Computed values

Calculations on orthorhombic AlCu4La (Cmmm) with r2SCAN meta-GGA yield an electronic DOS at the Fermi energy of 0.48 per eV per atom.

With r2SCAN meta-GGA, we obtain for cubic SnNpK2O6 (Fm-3m) a calculated VBM–CBM gap of 2.0 eV.

Calculations on Zr3Fe2Co (P4/mmm) with r2SCAN meta-GGA yield a mean atomic volume of 16 Å^3/atom.

With r2SCAN meta-GGA, we obtain for olivine-type GdNaGeO4 a ΔE_f of -2.6 eV per atom.

Calculations on rhombohedral Cr8Mn3CuSe16 (R3m) with r2SCAN meta-GGA yield a calculated VBM–CBM gap of 0.0 eV.

Calculations on monoclinic Pu2Br3F (C2/m) with r2SCAN+rVV10 yield a volume magnetization μ_0M of 0.80 T and a spin polarization P at the Fermi energy of 100 %.

With r2SCAN meta-GGA, we obtain for W2Mo5 (C2/m) an average net Bader charge per W atom of -0.12 e and an average net Bader charge per Mo atom of 0.05 e.

Calculations on rhombohedral Ba7HfB6O18 (R-3) with r2SCAN meta-GGA yield a magnitude of C_Q(B) of 2.53 MHz and a highest B NQR frequency of 1.30 MHz.

Calculations on tetragonal Sn2InAuBa (I4mm) with r2SCAN meta-GGA yield a 5p orbital population per Ba atom (occupied states) of 6.0, a barium 5p band centre (filled states only, Fermi level at zero) of -14.09 eV, a 5d orbital population per Au atom (occupied states) of 9.6, a gold 5d band centre (filled states only, Fermi level at zero) of -4.99 eV, a 5s orbital population per In atom (occupied states) of 1.3 and an indium 5s band centre (filled states only, Fermi level at zero) of -5.60 eV.

With r2SCAN meta-GGA, we obtain for La12Ni5In (Immm) a ΔE_f of -0.3 eV per atom.

With r2SCAN+rVV10, we obtain for Na(NH3)I (P21/m) an electron mass 16° off the [101] direction of 0.33 m_e, an effective mass of electrons along the crystallographic b axis of 0.36 m_e and an electron mass 10° off the [10−1] direction of 0.38 m_e.

Calculations on FeCo5 (P-62m) with r2SCAN meta-GGA yield a d ln M/d ln V of 0.53 and a bulk modulus of elasticity of 215 GPa.